DFT results

We ran PBEsol on HSE06 geometries on Mo on In's site next to a vacancy of In in bixbyite In2O3 (Ia-3) (charge +1, spin 1/2, on the In site with 6 O at a mean 2.18 Å and the In site with 6 O at a mean 2.19 Å, about C1 symmetry, nucleus: In with 6 O at 2.13 to 2.22 Å, 4.16 Å from the atom with the most spin) (remark: this charge is never the stable one) and found that its ¹¹⁵In nuclear quadrupole coupling constant is 159 MHz and its Voronoi spin population of the atom is 0.001 electrons.